rev-vdW-DF2 gives the dissociation of adsorbed SiF₂I₂ into adsorbed SiFI₂ and F on the Co/Si-terminated CoSi₂(110) surface (remark: not checked against measurements) a reaction energy E_rxn, non-interacting separate adsorbates of -0.82 eV.
DFT-r2SCAN gives tetragonal niobium trialuminide (NbAl₃) (space group No. 139) (D0_22, constant P = 4 GPa, tension ∥ [001], other stress components relaxed, stress and strain relative to the hydrostatically compressed cell) (remark: past the first instability in r2SCAN) an enthalpy change ΔH at a tensile strain of 17.5% of 331.7 meV/atom, an enthalpy change ΔH at a tensile strain of 20% of 412.3 meV/atom, an enthalpy change ΔH at a tensile strain of 22.5% of 495.7 meV/atom, an enthalpy change ΔH at a tensile strain of 25% of 580.7 meV/atom, an enthalpy change ΔH at a tensile strain of 27.5% of 666.0 meV/atom and an enthalpy change ΔH at a tensile strain of 30% of 750.5 meV/atom.
harmonic transition-state theory on r2SCAN+rVV10//rev-vdW-DF2 gives the reaction Ti(CH3)2Cp2* → Ti(CH3)2(Cp)* + (Cp)* on Si/Ti-terminated C54-TiSi2(131) (axes a < b < c) (remark: the same calculation in rev-vdW-DF2 missed its lab check on barriers; only an estimate, as no saddle converged) a base-10 logarithm of the forward reaction rate constant in s⁻¹ at 200 °C of 2.8, a base-10 logarithm of the forward reaction rate constant in s⁻¹ at 300 °C of 5.0, a base-10 logarithm of the forward reaction rate constant in s⁻¹ at 400 °C of 6.6, a log10 of the site-normalized backward rate constant in s⁻¹ at unit coverages, 300 °C of -13.9 and a log10 of the reaction probability per gas-surface collision at 300 °C of 0.0.
LAK on r2SCAN geometries predicts that an O atom (bonded to 4 Zn; 3.92 Å from the defect) at interstitial H (charge +1; as a hydroxyl; nearest metals Ga at 2.2 Å, Zn at 2.3 Å, Zn at 2.3 Å, Zn at 2.7 Å and Zn at 2.8 Å) in amorphous indium gallium zinc oxide with an atomic ratio of In:Ga:Zn = 1:3:6 (remark: such values missed their lab check; a learned potential made the glass; includes a lasting rearrangement of the glass) has a C_Q(¹⁷O) of -2.88 MHz.
rev-vdW-DF2 gives subsurface nitrogen occupying an interstitial position in Sc-terminated ScSi(010) (lattice axes ordered c < a < b, 1.7 N/nm², most favourable site in the 2.15–4.3 Å subsurface region) (remark: this method missed its lab check on pure metals; run without spin, though it may be magnetic) an absorption energy of N relative to NH₃(g) − 3/2 H₂(g) (negative = exothermic) of -0.29 eV.
r2SCAN+rVV10 gives polar orthorhombic (Pca21) Hf₀.₅Zr₀.₅O₂ with La on 6.25% of the cation sites and H on 3.12% of the anion sites (σ = 0, Hf₁₅Zr₁₅La₂O₆₂H₂ SQS (one configuration), homogeneous P reversal through Pbcm, O anions traversing the metal planes) a V_TS per cation of 33.42 Å3 and a computed band-gap energy (at the transition state) of 4.59 eV.
transition-state theory on RPBE//r2SCAN+rVV10 gives the reaction O-H* + WF6 → O-WF5* + HF (first ligand exchange) on hydroxylated bixbyite In2O3(111), with 3.4 bridging OH per nm² (1.78 nm² cell) (remark: r2SCAN+rVV10 missed its lab check on barriers; other bonds change too) a log₁₀ of the first-order rate constant for reaction from the adsorbed state, in s⁻¹, at 100 °C of 10.8, a log₁₀ of the first-order rate constant for reaction from the adsorbed state, in s⁻¹, at 200 °C of 11.2, a log₁₀ of the first-order rate constant for reaction from the adsorbed state, in s⁻¹, at 300 °C of 11.5 and a log₁₀ of the first-order rate constant for reaction from the adsorbed state, in s⁻¹, at 400 °C of 11.7.
DFT-HSE06 predicts that an oxygen–hydrogen defect pair (O_P–Hᵢ) in zinc blende indium(III) phosphide (charge +1, spin 1/2, about C3v symmetry, nucleus: P with 4 In at 2.55 to 2.56 Å, 8.11 Å from the atom with the most spin, mean of 3 alike) (remark: this charge is never the stable one; the isotropic part lacks core polarization) has a ³¹P principal hyperfine coupling constant (smallest in magnitude) of 24.5 MHz, a median-magnitude eigenvalue of A(³¹P) of 24.9 MHz and a ³¹P principal hyperfine coupling constant (largest in magnitude) of 38.3 MHz.
DFT-r2SCAN predicts that Hf_i at the core of the undissociated screw dislocation in cubic silicon (Si) (space group No. 227) (Burgers vector 1/2⟨110⟩, line along ⟨110⟩, core structure: glide set, reconstructed with a double period, one defect per 15.4 Å of line) (remark: this method missed its lab check) has an E_b to the dislocation (E_b > 0 attractive), E_F at midgap, q_core = 0, q_bulk = +1 of 1.72 eV, a segregation energy to the dislocation for charge state +1, sign chosen so that positive means attraction of 1.50 eV and a segregation energy to the dislocation for charge state 0, sign chosen so that positive means attraction of 1.96 eV.
LAK on r2SCAN geometries gives a Ga atom (bonded to 4 O; 3.98 Å from the defect) at an O vacancy (charge 0; the missing O was bonded to 2 In and 2 Ga; nearest metals Ga at 1.6 Å, In at 2.0 Å, In at 2.2 Å, Ga at 2.2 Å and Zn at 3.5 Å) in amorphous indium gallium zinc oxide with an atomic ratio of In:Ga:Zn = 2:3:1 (remark: such values missed their lab check; a learned potential made the glass) a ⁷¹Ga NMR quadrupolar coupling parameter C_Q of 19.4 MHz.
TASK predicts that In_P near the Al₂O₃/InP(001) interface with In termination of the InP (7.8 Å into the InP from interface 2, the lower cation-terminated (001) face of InP against Al2O3, at a site bonded to 4 In) (remark: one site in one model; the same calculation in HSE06 missed its lab check) has an E(+2/+1) − E_V, with E_V of InP of 0.15 eV, an E(+1/0) − E_V, with E_V of InP of 0.48 eV, an E(0/-1) − E_V, with E_V of InP of 0.91 eV and an E(-1/-2) − E_V, with E_V of InP of 1.32 eV.
G0W0@ωB97X-D3(BJ)//ωB97X-D3(BJ) predicts that gaseous IrMeCl2 (name: dichloro(methyl)iridium) (remark: not checked against measurements) has a binding energy of occupied level 13, counted from the highest, with levels of like energy grouped of 13.7 eV, a binding energy of occupied level 14, counted from the highest, with levels of like energy grouped of 15.0 eV, a binding energy of occupied level 15, counted from the highest, with levels of like energy grouped of 15.2 eV, a binding energy of occupied level 16, counted from the highest, with levels of like energy grouped of 15.3 eV, a binding energy of occupied level 17, counted from the highest, with levels of like energy grouped of 15.6 eV and a binding energy of occupied level 18, counted from the highest, with levels of like energy grouped of 23.0 eV.